Calculated properties

[HSE] α-germanium, point defect Pt(Ge), at the measured lattice, charge -1, spin 1/2, about Cs symmetry, nucleus: Ge with 4 Ge at 2.44 to 2.46 Å, 3.87 Å from the atom with the most spin, mean of 2 alike (remark: sensitive to the k-mesh; rough, as it's sensitive to the k-mesh; the isotropic part lacks core polarization): ⁷³Ge Fermi contact hyperfine interaction = -13.1 MHz, anisotropic ⁷³Ge hyperfine coupling constant b (A∥ = a + 2b) = -1.12 MHz
[DD-PBE0 on HSE06 geometries] alpha-quartz germania, F(O)-Y(Ge), charge +1, spin 1/2, about C1 symmetry, nucleus: Ge with 4 O at 1.71 to 1.77 Å, 4.03 Å from the atom with the most spin (remark: the isotropic part lacks core polarization): ⁷³Ge Fermi contact hyperfine interaction = 0.59 MHz, anisotropic ⁷³Ge hyperfine coupling constant b (A∥ = a + 2b) = -0.05 MHz
[PBEsol on HSE06 geometries] zinc-blende SiGe [F-43m], Fe on Si's site, an ordered alloy, charge -2, spin 2, about Td symmetry, nucleus: Ge with 4 Si at 2.39 to 2.40 Å, 9.92 Å from the atom with the most spin, mean of 12 alike (remark: a mean over unlike nuclei or directions; the isotropic part lacks core polarization): ⁷³Ge Fermi contact hyperfine interaction = 0.14 MHz, anisotropic ⁷³Ge hyperfine coupling constant b (A∥ = a + 2b) = -0.08 MHz